Simulation summary

With PBEsol, harmonic, we obtain for Pb₃Ta₄O₁₃ in R3m, rhombohedral (element: Pb) a 1D u_rms (Pb, 298 K, PBEsol) of 0.119 angstrom.